Calculated properties

crystal, space group, system, method, remark, result
orthorhombic ordered PdGe0.25Si0.75, No. 26, using the Ni4GeSi3 cell parameters, DFT (PBEsol), -, mean distance to the nearest neighbour 2.326 Å; mean distance from the Pd site to its 10 nearest neighbours 2.489 Å
Mn6AlGaC2, Fm-3m, "+1.6% uniaxial strain along [111], other dimensions held", DFT (PBE), -, mean distance to the nearest neighbour 2.072 Å; shortest distance from Al to its first shell of neighbours 2.695 Å; longest distance from Al to its first shell of neighbours 2.724 Å
orthorhombic HfZr2Ta3N6, No. 25, "(010) biaxial strain, ε∥ = +1%, ε⊥ = 0", DFT (PBE), -, mean distance to the nearest neighbour 2.237 Å; shortest distance from Ta to its first shell of neighbours 2.201 Å; longest distance from Ta to its first shell of neighbours 2.320 Å
monoclinic ordered Hf0.5Ti0.5O2, No. 4, "(001) biaxial strain, ε∥ = +1.6%, ε⊥ = 0", DFT (PBEsol), -, mean distance to the nearest neighbour 1.995 Å; shortest distance from Hf to its first shell of neighbours 2.057 Å; longest distance from Hf to its first shell of neighbours 2.234 Å
GeAsSe, -, "sheet, +3% biaxial strain in its plane", DFT (PBEsol), -, mean distance to the nearest neighbour 2.413 Å; height between the outermost atoms 3.358 Å; shortest distance from Se to its first shell of neighbours 2.382 Å; longest distance from Se to its first shell of neighbours 2.399 Å
hexagonal Li2Ga, No. 194, -, DFT (PBE), doubtful, mean distance to the nearest neighbour 2.651 Å; mean distance from the Li site to its first shell of neighbours 2.873 Å
rhombohedral BST50 (BaSrTi2O6), No. 160, -, DFT-LDA, doubtful, mean distance to the nearest neighbour 2.058 Å
tetragonal ordered InAs0.8Sb0.2, No. 119, shear strain of +1.5% between the [100] and [001] directions, DFT (PBEsol), -, mean distance to the nearest neighbour 2.657 Å; shortest distance from Sb to its first shell of neighbours 2.770 Å; longest distance from Sb to its first shell of neighbours 2.784 Å
LuSnPBr, R3m, "+1.5% uniaxial strain along [0001], other dimensions held", rVV10, -, mean distance to the nearest neighbour 2.813 Å; shortest distance from Br to its first shell of neighbours 2.925 Å; longest distance from Br to its first shell of neighbours 2.925 Å
PbVCO, P3m1, +2.25% shear strain between [1-100] and [0001], DFT (PBEsol), -, mean distance to the nearest neighbour 1.934 Å; shortest distance from O to its first shell of neighbours 1.643 Å; longest distance from O to its first shell of neighbours 1.643 Å
KAu3S2, C2/m, "-2.25% biaxial strain in the (001) plane, other dimensions held", DFT (PBE), -, mean distance to the nearest neighbour 2.468 Å; shortest distance from K to its first shell of neighbours 3.182 Å; longest distance from K to its first shell of neighbours 3.542 Å
rhombohedral silver antimonate (AgSbO3), No. 148, using the NaSbO3 cell parameters, DFT (PBEsol), -, mean distance to the nearest neighbour 2.059 Å; mean distance from the Ag site to its 6 nearest neighbours 2.451 Å